The reaction [C6H5N]H* + AlEt3 → [C6H5N]AlEt2* + C2H6 (AlEt3 = triethylaluminium) at a full inhibitor layer of aniline (bound by aniline → C6H6N* + ½ H2; 1.9 per nm²) on Ru (0001), bare (1.57 nm² cell, gas at 10 Pa) was studied in transition-state theory on r²SCAN+rVV10 (remark: not checked against measurements; a higher saddle may lie on the way; with estimated vibrations), where its base-10 logarithm of the Arrhenius A factor for reaction from the adsorbed precursor state in s⁻¹ at 250 °C equals 13.0 and its base-10 logarithm of the unimolecular rate constant from the adsorbed state in s⁻¹ at 250 °C equals 1.9.

Within transition-state theory on r²SCAN+rVV10, the reaction Ru(tmm)(CO)3 → Ru(tmm)(CO)2* + CO (Ru(tmm)(CO)3 = tricarbonyl(trimethylenemethane)ruthenium) at a full inhibitor layer of butanoic acid (bound by nPrCOOH + OH* → C4H7O2* + H2O; 3.4 per nm²), less one molecule per cell, on a-SiO2 with a surface OH coverage of 4.1 per nm² (1.45 nm² cell, gas at 10 Pa) (remark: not checked against measurements; an unconfirmed saddle; one patch of a glass that a learned potential made; the slab has a lower form; with estimated vibrations) is found to have a base-10 logarithm of the Arrhenius A factor for reaction from the adsorbed precursor state in s⁻¹ at 250 °C of 11.9 and a base-10 logarithm of the unimolecular rate constant from the adsorbed state in s⁻¹ at 250 °C of -4.2.

The reaction FC6H4NH2 → C6H5FN* + H* (by C-H scission) on bare W(110) (1.13 nm² cell, gas at 10 Pa) was studied in transition-state theory on r²SCAN+rVV10 (remark: this method missed its lab check on sticking probabilities; with estimated vibrations), where its base-10 logarithm of the Arrhenius A factor for reaction from the adsorbed precursor state in s⁻¹ at 250 °C equals 13.6 and its base-10 logarithm of the unimolecular rate constant from the adsorbed state in s⁻¹ at 250 °C equals 5.8.